Calculated properties

compound & symmetry & case & theory & remark & result \\
\hline
dissociation of MoOBr$_4$* into MoBr$_4$* and O* on Si-terminated hexagonal MoSi$_2$(10$\bar{1}$1) & - & - & harmonic transition-state theory on RPBE//rev-vdW-DF2 & only an estimate, as no saddle converged; further bonds break past the saddle & log10 γ at 300 °C, γ = reaction probability per gas-surface collision 0.0 \\
MoO$_2$Cl$_2$_ads → MoOCl$_2$_ads + O_ads on silicon-terminated Mo$_5$Si$_3$(110) & - & - & optB88-vdW//rev-vdW-DF2 & this method puts whole depositions too far uphill & ΔE$_{rxn}$ (species adsorbed separately) -1.01 eV \\
reactant complex of the gas-phase abstraction Ru(EtCp)(dmpd) + CH3 → Ru(cyclo[C(CH2CH2)CHCHCHCH])(dmpd) + CH4 & - & doublet; dmpd: 2,4-dimethylpentadienyl & r2SCAN-D4//ωB97X-D3(BJ) & not checked against measurements & ΔH_298 with respect to the isolated reactants -27.7 kJ/mol \\
alpha-Ga2O3 & R-3c & Sn on Ga's site, charge +1 & hybrid DFT (HSE06) & - & d_Sn–O (3 nearest O) 2.00 angstrom; Sn–O bond-stretching stiffness for each of the 3 O atoms closest to Sn 12.3 eV/Å²; 4th to 6th shortest Sn–O interatomic distance 2.09 angstrom; Sn–O stretching force constant for the 4th to 6th nearest O atoms 6.5 eV/Å² \\
amorphous Si$_{42}$C$_{10}$O$_{64}$ cell representing H-free SiOC with 9 at.% C & - & reaction Si-O + H2 → Si-H + H-O of one molecule with one Si-O bond, single typical site: bond length 1.61 Å, Si under attack with 4 O neighbors, departing O with 2 Si neighbors and a bond angle of 121° & r2SCAN+rVV10 & the glass is a bond-switching model; the attacked bond doesn't fully break & zero-point energy correction to the transition-state energy relative to the free gas and the empty glass 0.12 eV; ZPVE contribution to the reaction energy ΔE$_r$ (w.r.t. the gas-phase reactant and guest-free glass) 0.26 eV \\
SiClI* dissociation to SiI* + Cl* on Si-terminated RhSi(011), a MnP-type structure indexed with b < a < c & - & - & harmonic transition-state theory on r2SCAN+rVV10//rev-vdW-DF2 & the same calculation in rev-vdW-DF2 missed its lab check on barriers & log₁₀ of the forward rate constant k$_f$ (s⁻¹) at 200 °C 8.6; log₁₀ of the forward rate constant k$_f$ (s⁻¹) at 300 °C 9.3; log₁₀ of the forward rate constant k$_f$ (s⁻¹) at 400 °C 9.8; log₁₀(k_−1/s⁻¹), reverse step, per site with θ = 1 for each reacting adsorbate, T = 300 °C 9.5 \\
Ruddlesden-Popper Sr3Ti2O7 with 2 K for Sr and 2 Ta for Ti in 2 formula units & - & lowest arrangement found, stress-free, space group C2, the ideal Ruddlesden-Popper cell's axes a ≤ b & PBEsol on r2SCAN+rVV10 geometries & not checked against measurements & avg. O Born effective charge (BEC, aa component) -2.91 e; site-averaged b-axis Born effective charge of oxygen -2.91 e; mean cc component of the Born effective charge tensor of O -2.53 e \\
gaseous Mo(EtCp)2 & - & name: bis(ethylcyclopentadienyl)molybdenum & ωB97X-D3(BJ) & - & smallest molybdenum–carbon internuclear separation (central atom to ligand) 2.237 angstrom; maximum centre-to-ligand Mo–C distance 2.354 angstrom; EtCp-Mo-EtCp angle 176 degrees \\